Calculations on ordered Sr0.25Ca1.75Ni [P1] with HSE06 (remark: doubtful: it includes the strain energy of another functional's geometry) yield an energy relative to the composition-weighted average of Ca2Ni and Sr2Ni in their C2/m forms of 3.911 meV atom⁻¹.